| formula | symmetry | system | theory | result |
|---|---|---|---|---|
| tetragonal Al2BaSi2 | I4/mmm, #139 | - | r2SCAN, from the Fermi surface | mean plasma energy ħω_p 2.92 eV |
| orthorhombic CsDyO3Zn | Cmcm, #63 | - | HSE | average volume per atom 18.3 Å3/atom |
| monoclinic Gd2Mo4O15 | P21/c, #14 | - | r2SCAN+U | bulk modulus 45 GPa |
| tetragonal AsTe4Y5 | I4/mmm, #139 | - | r2SCAN+rVV10 | average volume per atom 28.1 Å3/atom |
| Ca2P2S6 | P21/c | - | r²SCAN | bulk modulus 37 GPa |
| orthorhombic CTeZr3 | Cmcm, #63 | - | r²SCAN | ρ 7.28 g cm⁻³; energy above the lowest-energy combination of other phases -20 meV per atom; cohesive energy 6.29 eV/atom; density of states at the Fermi energy 0.29 per eV per atom |
| rhombohedral CaGa2Mg6 | R-3m, #166 | - | r²SCAN | net magnetization 0.00 μ_B/atom |
| Li2NbOF5 | Cm | - | r2SCAN+rVV10 | formation energy per atom -3.29 eV/atom |
| trigonal Al2Ge2O8Pb | P-3, #147 | - | r2SCAN+rVV10 | particle elongation (Gibbs–Wulff construction) 1; equilibrium crystal shape (ECS) flatness 1.66; Wulff area ratio A_{hkl}/A_total for the dominant form 47 %; ⟨γ⟩_Wulff 0.78 J/m^2; formation energy of a 5 nm nanoparticle -2.233 eV/atom; sphericity Ψ of the equilibrium particle shape 0.87 |
| cubic LiPd3 | Pm-3m, #221 | - | r²SCAN | average volume per atom 14.2 Å3/atom |
| orthorhombic NiSY2 | Cmcm, #63 | (010) face | the study of adsorption in HSE06+D4 (starting from r2SCAN's structures) | ΔE_ads of H (HSE06-D4) -1.07 eV; adsorption energy E_ads of CO calculated using HSE06 with the D4 dispersion correction -2.50 eV; hydrogen adsorption energy minus CO adsorption energy from HSE06 with the D4 dispersion correction 1.43 eV |
| tetragonal GaNi6Ta | P4/mmm, #123 | - | GGA-PBEsol | bulk modulus 225 GPa |
| rhombohedral Au7Ba12Sr | R-3, #148 | - | r²SCAN | formation energy per atom -0.57 eV/atom |
| tetragonal CuInMg2S4 | I-42m, #121 | - | r²SCAN | donor level depth EC − ED (hydrogenic model) 54.6 meV; donor Bohr radius 16.6 Å; static relative permittivity εr screening a point charge 7.9 |
| trigonal Ba17Ca9O27Sn | P3m1, #156 | - | PBE0 | calculated bandgap energy 3.48 eV |
| monoclinic C4Nb5Ta | C2/m, #12 | (11-2) face | RPBE | RPBE-calculated adsorption energy E_ads for CO -3.63 eV |
| orthorhombic O4SnTi | Cmmm, #65 | - | derived from HSE06, and from the study of self-trapping (r2SCAN, with the carrier's self-interaction removed), with any spin-orbit correction | calculated electron polaron level relative to the valence band maximum, with any spin-orbit correction to Eg 2.47 eV |
| monoclinic O48Si16TiW7 | C2, #5 | - | r2SCAN+U | calculated bandgap energy 1.57 eV |
| smithsonite (CO3Zn) | R-3c, #167 | - | HSE | calculated bandgap energy 5.86 eV |
| cubic AlMo3V4 | Im-3m, #229 | - | r²SCAN | bulk modulus 219 GPa |
| perovskite CaHfO3 | - | - | HSE | calculated minimum direct band gap 6.15 eV; calculated SOC-corrected band gap 6.09 eV |
| monoclinic Ge3N2Th4 | C2/m, #12 | - | r²SCAN | bulk modulus 71 GPa |
| cubic AlTa3 | Pm-3n, #223 | (111) face | r²SCAN | γ_surf 2.29 J/m^2 |
| Ga3Rh(NO2)4(NO3)16 | P1 | (100) surface | r2SCAN+rVV10 | γ_surf 0.19 J/m^2 |
| Mg2CdSe3 | Cmc21 | - | r2SCAN+rVV10 | shear modulus 16 GPa; E 43 GPa |
| orthorhombic CrO3Tm | Pnma, #62 | - | r2SCAN+U+rVV10, without spin-orbit coupling, over all directions | CBM effective mass 1.38 m_0 |
| tetragonal BPd2PrPt | P4mm, #99 | - | r²SCAN | average volume per atom 16.6 Å3/atom |
| tetragonal CuI4In | I-4, #82 | - | r2SCAN+rVV10 | net magnetization 0.00 μ_B/atom |
| orthorhombic Gd2O5Ti | Pnma, #62 | - | HSE | formation energy per atom -3.52 eV/atom |
| monoclinic Ge4(CO3)Cl6·H2O | P21/m, #11 | - | r2SCAN+rVV10 | net magnetization 0.00 μ_B/atom |
| cubic As3La4 | I-43d, #220 | (110) face | GGA-PBEsol | γ_surf 1.04 J/m^2 |
| hexagonal AlLa3MgS7 | P63, #173 | - | DD-r2SCANH with spin-orbit coupling | minimum direct energy gap less the fundamental gap with the dielectric-dependent hybrid DD-r²SCANH 0.29 eV |